{"compound": "La4CuPtO8", "space_group": "Cmmm", "method": "revTPSS", "remark": "doubtful: it includes the strain energy of another functional's geometry", "formation energy referenced to the I4/mmm phases of La2CuO4 and La2PtO4 [meV atom⁻¹]": -16.21}